Calculated properties

* Hf3Pd2PtGa3 (P-6): DFT (r2SCAN) states at Fermi level with spin-orbit coupling 0.36 per eV per atom
* BaPd2Pt (R-3m): DFT (r2SCAN) states at Fermi level with spin-orbit coupling 0.68 per eV per atom
* Ba2TaNb4O9 (P4/mmm): DFT (r2SCAN) states at Fermi level with spin-orbit coupling 0.14 per eV per atom
* Pd4Au3Al (I4/mmm): DFT (r2SCAN) states at Fermi level with spin-orbit coupling 0.19 per eV per atom
* NiPd4Pt (C2/m): DFT (r2SCAN) states at Fermi level with spin-orbit coupling 1.06 per eV per atom
* TmAu4 (I4/m): DFT (r2SCAN) states at Fermi level with spin-orbit coupling 0.28 per eV per atom
* Na4Mn3USe8 (R-3m): DFT (r2SCAN) states at Fermi level with spin-orbit coupling 0.15 per eV per atom
* La2AuN (Pnma): r2SCAN+rVV10 states at Fermi level with spin-orbit coupling 0.42 per eV per atom
* Y2Pt3GaSi4 (P-4m2): DFT (r2SCAN) states at Fermi level with spin-orbit coupling 0.29 per eV per atom
* TbHg (Pm-3m): DFT (r2SCAN) states at Fermi level with spin-orbit coupling 0.81 per eV per atom
* Y8AuSe4S3 (R-3m): DFT (r2SCAN) states at Fermi level with spin-orbit coupling 0.50 per eV per atom
* Mg13Ir3 (R-3c): DFT (r2SCAN) states at Fermi level with spin-orbit coupling 0.51 per eV per atom, cohesive energy with spin-orbit coupling 2.84 eV/atom
* Mg2AgAu5 (I4/mmm): DFT (r2SCAN) states at Fermi level with spin-orbit coupling 0.30 per eV per atom
* V3Rh2Ir3 (Immm): DFT (r2SCAN) states at Fermi level with spin-orbit coupling 0.77 per eV per atom, cohesive energy with spin-orbit coupling 5.93 eV/atom
* Mg5PdSn (P4/mmm): DFT (r2SCAN) states at Fermi level with spin-orbit coupling 0.30 per eV per atom
* Ta3Mo (Cmmm): DFT (r2SCAN) states at Fermi level with spin-orbit coupling 0.99 per eV per atom
* YMg2Sn3 (Cmmm): DFT (r2SCAN) states at Fermi level with spin-orbit coupling 0.40 per eV per atom
* MgIrSn (F-43m): DFT (r2SCAN) states at Fermi level with spin-orbit coupling 0.49 per eV per atom
* CaWB4 (P6/mmm): DFT (r2SCAN) states at Fermi level with spin-orbit coupling 0.17 per eV per atom, cohesive energy with spin-orbit coupling 6.08 eV/atom
* IrPt2Zn5 (I4/mmm): DFT (r2SCAN) states at Fermi level with spin-orbit coupling 0.31 per eV per atom, cohesive energy with spin-orbit coupling 3.35 eV/atom
* HfTi2Nb3 (P-1): DFT (r2SCAN) states at Fermi level with spin-orbit coupling 1.33 per eV per atom, cohesive energy with spin-orbit coupling 5.68 eV/atom
* HfZr2NiIr2Ga3 (Amm2): DFT (r2SCAN) states at Fermi level with spin-orbit coupling 0.31 per eV per atom
* Sr4Ge2Bi5 (P2/m): r2SCAN+rVV10 states at Fermi level with spin-orbit coupling 0.40 per eV per atom
* MgTi2NiPt2Zn2 (P-4m2): DFT (r2SCAN) states at Fermi level with spin-orbit coupling 0.28 per eV per atom, cohesive energy with spin-orbit coupling 4.19 eV/atom
* HfZr3C2Se2 (P3m1): DFT (r2SCAN) states at Fermi level with spin-orbit coupling 0.17 per eV per atom
* Ca2Ir2AlSn3 (Cm): DFT (r2SCAN) states at Fermi level with spin-orbit coupling 0.41 per eV per atom
* Zr2TiPt9 (P4/mmm): DFT (r2SCAN) states at Fermi level with spin-orbit coupling 0.15 per eV per atom, cohesive energy with spin-orbit coupling 6.19 eV/atom
* La8CoPt2 (C2/m): DFT (r2SCAN) states at Fermi level with spin-orbit coupling 0.90 per eV per atom, cohesive energy with spin-orbit coupling 4.63 eV/atom
* Y4AgTe3 (Cmmm): r2SCAN+rVV10 states at Fermi level with spin-orbit coupling 0.66 per eV per atom
* Au2PdSn (I-4m2): DFT (r2SCAN) states at Fermi level with spin-orbit coupling 0.41 per eV per atom
* Sc4GeCSb (Cmcm): DFT (r2SCAN) states at Fermi level with spin-orbit coupling 0.68 per eV per atom
* La4AuGe (Pnma): DFT (r2SCAN) states at Fermi level with spin-orbit coupling 0.70 per eV per atom